First-principles data

crystal & symmetry & case & method & remark & vacuum work function [eV] \\
\hline
Zr6C5 & C2/m & (110) surface, 4.7 Å film & DFT (PBEsol) & - & 2.81 \\
ThNiAl & P-62m & (10-10) surface, 12.0 Å film & HISS+SOC & - & 3.04 \\
Pd2Au3In2 & C2/m & (100) surface, 8.6 Å film & vdW-DF-C09 & - & 4.60 \\
CrS₈Sb₃ & R3̄m & two-dimensional crystal, 1 layer thick & HSE03 & doubtful: this k-mesh is coarse for a metal & 5.52 \\
MgZn₂Zr & - & (110) thin film, approx. thickness 9 Å, In instead of the outermost Mg & DFT (PBEsol) & - & 4.08 \\
Pd6Zn2B & Fm-3m & (111) surface, 18.3 Å film & WC & - & 4.71 \\
AuBi₂Ca & I4/mmm & (100) surface, 9.4 Å thin film & DFT (r2SCAN) & - & 3.94 \\
CoNiPt₄ & P4/mmm & (110) surface, 3.8 Å thin film & hybrid DFT (HSE06) & doubtful & 5.27 \\
LaFeSi3 & I4mm & (100) surface, 4.1 Å film & r2SCAN+rVV10 & - & 3.74 \\
Hf₂IrO₈Ti & Cmm2 & (010) surface, 10.1 Å thin film & DFT (r2SCAN) & - & 5.63 \\
Ta2Te2Se & - & neutral Te vacancy (site 1 of 2) in a sheet, 30-atom cell & DFT (r2SCAN) & - & 4.79 \\
As₂Ir₂Sr & I4/mmm & (100) surface, 4.0 Å thin film & TM & - & 4.50 \\